We ran DFT-HSE06 on orthorhombic Cs₂Rb₆Te₃Se [Fmm2, No. 42] and found that its average nearest-neighbor distance around Se (CN = 8) is 3.606 angstrom.